Calculated properties

[DFT-r2SCAN] pyrite-type SiN₂, Cr_Si, 1 in 16: substitution energy = 2.47 eV
[r2SCAN+rVV10] hexagonal MoW₃Se₄Te₄ (space group P-6m2), Sb_Mo, 1 in 4: substitution energy = 3.85 eV
[DFT (LDA)] double perovskite MoMgBa₂O₆, S_O, 1 in 24 (remark: doubtful: it includes the strain energy of another functional's geometry): substitution energy = 4.49 eV
[r2SCAN+D4] Cs4HClBr2 (space group P2/m), Te substituting for Br (site 2 of 2), 1 in 8: substitution energy = 3.19 eV
[DFT-r2SCAN] MgGaAlO4 (space group C2/m), Sn substituting for Ga, 1 in 6: substitution energy = 3.89 eV
[DFT-PBEsol] tetragonal In₂PdHf (space group P4/mmm), Zn_In, 1 in 16: substitution energy = 0.21 eV
[DFT-HSE06] hexagonal dinickel germanide (space group P-62m), As_Ge (site 1 of 2), 1 in 9 (remark: doubtful: it relaxed to a cell whose proportions differ from the given one's by over 8%): substitution energy = -0.19 eV
[DFT-HSE06] BaVO3Cl (space group Pnma), S substituting for O (2-fold site), 1 in 24: substitution energy = 3.01 eV